Simulation summary

- (2×1)-reconstructed Si(100) carrying one H on every dimer atom, etch step (*Si)SiF3 + H2O(g) → *SiH + SiF3(OH)(g) (H2O breaking the last Si-Si back bond; once the site has reacted with 2 HF), 1.18 nm² cell: transition-state theory on HSE06-D3(BJ)//r2SCAN+rVV10 (remark: r2SCAN+rVV10 missed its lab check on barriers) log10 of the rate of crossing the barrier in s⁻¹ (from the gas at 1 Torr, per free site, 25 °C) -19.2, log10 of the rate of crossing the barrier in s⁻¹ (from the gas at 1 Torr, per free site, 250 °C) -10.0, log10 of the rate of crossing the barrier in s⁻¹ (from the gas at 1 Torr, per free site, 600 °C) -4.9, log10 of the rate constant of crossing the barrier in s⁻¹ (from the adsorbed state, 25 °C) -12.5, log10 of the rate constant of crossing the barrier in s⁻¹ (from the adsorbed state, 250 °C) -2.3
- α-cristobalite SiO2(101) with 4.9 single silanols per nm², reaction O-H* + B2H6 → O-B2H5* + H2 (first ligand exchange), 1.63 nm² cell: transition-state theory on r2SCAN+rVV10 (remark: this method missed its lab check on barriers; a lower path may exist; other bonds change too) log10 of the rate of crossing the barrier in s⁻¹ (from the gas at 1 Torr, per free site, 100 °C) -7.3, log10 of the rate of crossing the barrier in s⁻¹ (from the gas at 1 Torr, per free site, 200 °C) -5.3, log10 of the rate of crossing the barrier in s⁻¹ (from the gas at 1 Torr, per free site, 300 °C) -4.0, log10 of the rate of crossing the barrier in s⁻¹ (from the gas at 1 Torr, per free site, 400 °C) -3.1, log10 of the rate constant of crossing the barrier in s⁻¹ (from the adsorbed state, 100 °C) -0.4, log10 of the rate constant of crossing the barrier in s⁻¹ (from the adsorbed state, 200 °C) 2.1